* Al2O3/GaN(0001), O atom (bonded to 4 Ga at 1.97 to 2.19 Å; 0.1 Å from the defect's centre; 1.5 Å into the GaN from the interface at the Ga face (0001) of GaN) at an N vacancy (charge +1; 1.5 Å into the GaN from the interface at the Ga face (0001) of GaN) in a stack: hybrid DFT (HSE06) (remark: one small model of the interface; the glass has partly ordered; includes a wider rearrangement of the stack; atoms move off their sites) oxygen partial atomic charge (IAO scheme, ground state) -0.70 e
* monoclinic ZrO2 in P2_1/c, Ti incorporated on the Zr sublattice adjacent to Mg incorporated on the Zr sublattice (Ti_Zr–Mg_Zr), ground-state structure at each charge state q: hybrid DFT (HSE06) (remark: the pair may not be bound; the supercell may bias an open shell's anisotropy; its two charges lie on unlike sites or axes; not checked against measurements) (-2/-3) charge transition level above the VBM at -1.5% hydrostatic volume change 4.378 eV, (-2/-3) charge transition level above the VBM at +1.5% hydrostatic volume change 4.251 eV, (-2/-3) charge transition level above the VBM at -2% biaxial strain in the (001) plane 4.592 eV, (-2/-3) charge transition level above the VBM at +2% biaxial strain in the (001) plane 4.088 eV, (-2/-3) charge transition level above the VBM at -1% strain under uniaxial stress along [100] 4.363 eV, (-2/-3) charge transition level above the VBM at +1% strain under uniaxial stress along [100] 4.243 eV
* SiH3SiH2 on Rh(111) with 2.5 Me-amd nm⁻² preadsorbed, 1.57 nm² cell, Me-amd: N,N'-dimethylacetamidinate: rev-vdW-DF2 (remark: this method missed its lab check on clean surfaces; an adsorbate has partly split) formation energy referenced to gas-phase SiH4 and H2 -3.94 eV
* gaseous ZnMe(StBu), name: (tert-butanethiolato)(methyl)zinc: binary-encounter-Bethe (BEB) theory on Hartree-Fock orbitals with an ωB97M-V threshold (remark: this method missed its lab check) maximum total electron-impact ionization cross section 20.1 Å²
* NH* dissociation into H* and N* on Ru(10-15) with 8.9 preadsorbed NH per nm², periodic surface cell of 1.35 square nanometres: r2SCAN+rVV10//rev-vdW-DF2 (remark: not checked against measurements; the layer rearranges into a higher form than its reference, and a lower one may exist) energy of reaction with all species adsorbed separately -0.05 eV
* Ba-substituted rocksalt CaO (4 Ba_Ca per 16-f.u. cell), P1, one SQS, σ_ij = 0, pseudocubic frame with a ≤ b ≤ c: r2SCAN+rVV10 (remark: not checked against measurements; includes local shifts around the defects) average polar displacement of Ca along a 0.006 Å, average polar displacement of Ca along b 0.037 Å, c component of the average Ca polar displacement 0.069 Å, ionic polarisation (point-charge model, formal valences) 9.4 μC cm⁻²
* α-Al2O3 in R-3c, Y incorporated on the Al sublattice adjacent to C incorporated on the O sublattice (Y_Al–C_O), charge -1, spin 1/2, about C1 symmetry, nucleus: Al with 5 O at 1.88 to 2.09 Å and 1 C at 1.96 Å, 1.96 Å from the atom with the most spin: hybrid DFT (HSE06) (remark: the isotropic part lacks core polarization) ²⁷Al principal hyperfine constant A_ii (smallest in magnitude) -17.0 MHz, intermediate-magnitude principal value of the ²⁷Al hyperfine tensor -23.5 MHz, aluminum-27 A-tensor principal value with the largest magnitude -24.2 MHz
* the reaction CH3CH2I* → C2H5* + I* on Mo(110) precovered with 1.7 PhEt per nm², 1.75 nm² cell, PhEt: ethylbenzene: r2SCAN+rVV10//rev-vdW-DF2 (remark: not checked against measurements; the search may have missed a lower arrangement of the layer) energy of reaction with all species adsorbed separately -2.29 eV
* HfC in Fm-3m, Ge incorporated on the C sublattice (Ge_C), chemical potentials bounded by the elemental phases or spontaneous vacancy formation, competing compounds not considered: DFT (r2SCAN) (remark: not checked against measurements) Ge impurity formation energy in the Hf-rich limit, referenced to bulk Ge 2.10 eV, Ge impurity formation energy in the C-rich limit, referenced to bulk Ge 3.54 eV
* protonolysis reaction SiCl3NH2(g) + NH3(g) → SiCl2(NH2)2(g) + HCl(g): CCSD(T)//ωB97X-D3(BJ) enthalpy of reaction at 298 K 12.4 kJ mol⁻¹
* a-Ga-Zn-O (cation ratio Ga:Zn = 2:1), Zn atom (with a share of the trapped electrons; neighbours O at 2.06, 2.09 and 2.10 Å; nearest metal Ga at 2.41 Å; 1.31 Å from the defect) at an O vacancy (charge 0; the missing O was bonded to 2 Ga and 1 Zn; nearest metals Zn at 1.3 Å, Ga at 1.6 Å, Ga at 2.8 Å, Ga at 3.2 Å and Ga at 3.5 Å): r2SCAN ΔSCF (remark: not checked against measurements; a learned potential made the glass; includes a lasting rearrangement of the glass) Zn 2p core-level binding energy shift relative to the Zn average in the defect-free film 0.64 eV
* hexagonal 2H-WSe2 (P63/mmc) with W sites 4.17% occupied by Ru (6.7×10²⁰ dopants/cm³), bulk layered crystal, periodic neutral dopants, undoped r2SCAN+rVV10 lattice, site symmetry mm2, no SOC: LAK on r2SCAN+rVV10 geometries (remark: not checked against measurements; another form is close in energy, and other methods may prefer it) calculated lowest in-gap impurity band centre, E − E_VBM 0.50 eV, calculated bottom of the lowest impurity band in the gap, above the valence band edge 0.42 eV, calculated upper edge of the lowest in-gap impurity band above the VBM 0.54 eV, filling of the lowest impurity band in the gap 100 %, ruthenium share of the lowest impurity-derived band in the band gap 19 %, fraction on the neighbours of Ru of the lowest impurity band in the gap 11 %